Calculated properties

Zr3Al (space group P63/mmc), (20-21) surface | DFT-r2SCAN | surface energy per unit area: 1.77 J m-2
Mg2ZnS3 (space group Cmc2_1, orthorhombic) | DFT-HSE06 | theoretical E_g (direct): 4.16 eV | theoretical density: 2.67 g cm⁻³ | energy relative to competing phases: 15 meV atom⁻¹